Calculated properties

K5BiO5 in C2 by Boltzmann equation in r2SCAN -> mean fractional phonon linewidth ⟨Γ/ω⟩ at T = 300 K from r²SCAN 14.0 %
Fe<sub>6</sub>Ge<sub>5</sub> in C2/m by DFT (PBEsol) -> mean spin polarization of the phonon-limited electrical conductivity 70 %, maximum spin polarization of the phonon-limited current over all directions 74 %, magnitude of the mean spin polarization P of the phonon-limited conductivity 70 %, phonon contribution to the resistivity at T = 300 K along the best-conducting axis 138.64 μΩ-cm